First-principles data

We ran DFT-PBEsol on SnPbSi4C2Ge4 (Cm, No. 8) (remark: doubtful: the cell and its end members may not have kept one structure) and found that its enthalpy of mixing ΔH_mix from the Cm end members SnSi2CGe2 and PbSi2CGe2 is 18.80 meV per atom.